Computed values

## rhombohedral perovskite lanthanum aluminate, -4.5% biaxial strain in (0001), no Poisson relaxation
DFT-r2SCAN results
remark: without LO-TO splitting
highest optical phonon frequency at Γ: 801 cm⁻¹

## TaAu (space group P4/nmm, #129), (4,4) superlattice
DFT-PBEsol results
formation enthalpy: -0.1 eV/atom

## Mo3Cr (space group Pm-3n, #223)
rMS-RPBEl results
density of states within about 0.2 eV of the Fermi energy: 0.582 states/eV per atom

## Pt2SOTe2 (space group Cm)
DFT-HSE06 results
density of states within about 0.4 eV of the Fermi energy: 0.181 states/eV per atom

## Rb2AuCl (space group Cmcm, #63), +1.2% strain applied along the [010] axis
DFT-PBEsol results
strain-induced change in total energy: 0.347 meV per atom
uniaxial stress (+ tensile, − compressive): 0.256 GPa

## BaSrF2 (space group R-3m), +3% biaxial strain in the (0001) plane
DFT-r2SCAN results
lowest ω_opt(Γ) (< 0 if imaginary): 73.49 cm⁻¹

## Sc2InN (space group P63/mmc, #194)
DFT-PBEsol results
electron-phonon resistivity at 300 K: 18 μΩ·cm

## Ti2S2SeTe (space group P3m1)
r2SCAN+D3(BJ) results
remark: without LO-TO splitting
highest optical phonon frequency at Γ: 373 cm⁻¹

## open-framework silicon (Si24), +1% biaxial strain in (010), no Poisson relaxation
DFT-PBEsol results
lowest ω_opt(Γ) (< 0 if imaginary): 58.10 cm⁻¹

## SnPtS3Te (space group Cm)
r2SCAN+D3(BJ) results
average volume per atom: 23 Å^3/atom

## ScRh3B2 (space group P6/mmm, #191), +1.5% [0001]/[1-100] shear strain
DFT-PBEsol results
remark: without LO-TO splitting
highest optical phonon frequency at Γ: 658 cm⁻¹

## B4P2AsSb (space group P3m1, #156)
DFT-PBEsol results
bulk modulus: 140 GPa

## MgAgAl (space group Imma, #74)
HISS results
calculated energy gap: 0.0 eV

## PbZn3S4 (space group I-42m, #121)
DFT-PBEsol results
bulk modulus: 64 GPa

## CsH2N (space group Cm, #8), +2% isotropic strain within the (100) plane
DFT-HSE06 results
average volume per atom: 20 Å^3/atom

## Si4Ge3Sn (space group R3m, #160)
DFT-r2SCAN results
remark: doubtful: the gap is so narrow that the bands may be crossed or inverted
calculated Eg^dir: 0.142 eV

## CsAuSe (space group Cmcm, #63)
DFT-PBEsol results
average electron effective mass: 0.35 mₑ

## ZrTiSe4 (space group P2/m, #10), -1% strain applied along the [010] axis
HSE06+D3(BJ) results
lowest ω_opt(Γ) (< 0 if imaginary): -47.78 cm⁻¹

## Hf2In2N (space group R-3m, #166)
MACE-MPA-0 (machine-learned potential) results
formation enthalpy: -0.8 eV/atom

## V5Fe (space group P4/mmm, #123)
RPA@PBEsol results
remark: doubtful: it includes the strain energy of another functional's geometry
formation enthalpy: -0.1 eV/atom

## Cd4Hg2S3TeSe2 (space group Cm, #8)
HISS results
calculated energy gap: 1.1 eV

## CdHg3H4Br4 (space group P1, #1)
DFT (LDA) results
average electron effective mass: 0.42 mₑ

## NaAg3ZrSe4 (space group P-43m, #215)
DFT-PBEsol results
formation enthalpy: -0.7 eV/atom

## CsPSSe2 (space group Immm, #71), -1.6% strain applied along the [100] axis
DFT-r2SCAN results
calculated energy gap: 1.6 eV